DFT results

Crystal & Space group & System & Functional & Remark & Result \\
\hline
Nb2InC & R-3m & - & TM & - & density of states within about 0.2 eV of the Fermi energy 0.472 states/eV per atom; avg. Fermi velocity v_F 4.485 10⁵ m/s \\
AlIn2ScN4 & Cmmm & - & DFT (r2SCAN) & - & minimum optical phonon frequency ω_min at the Γ point (imaginary modes negative) 78.82 cm⁻¹ \\
Al2BPAs2 & P3m1 & under biaxial strain of -0.5% in the (0001) plane & DFT (r2SCAN) & - & theoretical minimum direct energy gap 0.667 eV \\
SnCd3S2Te2 & P3m1 & at p = 6 GPa & DFT-PBEsol & - & minimum optical phonon frequency ω_min at the Γ point (imaginary modes negative) -36.15 cm⁻¹ \\
In2Nb5Ti & I4/mmm & - & hybrid DFT (HSE06) & - & average volume per atom 18 A^3/atom \\
AgLiO2 & C2/c & - & SevenNet-l3i5 (machine-learned potential) & without LO-TO splitting & top zone-centre optical mode 549 cm⁻¹ \\
Al3Os4Si & P4/mmm & - & DFT-PBEsol & - & average volume per atom 13 A^3/atom \\
Sc3As2Se & Immm & - & r²SCAN+SOC & - & density of states within about 0.2 eV of the Fermi energy 0.311 states/eV per atom \\